Simulation summary

Within rev-vdW-DF2, the reaction SiI2OH* → SiI2* + OH* on Si-terminated tetragonal WSi2(112) (remark: not checked against measurements; a pose with a barely broken bond is lower) is found to have a reaction energy (each species adsorbed separately) of -0.26 eV.